First-principles data

Calculations on ZrHS (space group P4/nmm, No. 129) with DFT-r2SCAN yield an enthalpy of formation of -1.17 eV atom⁻¹.
Calculations on AuPH2 (space group P41) with r2SCAN+rVV10 yield an enthalpy of formation of -0.05 eV atom⁻¹.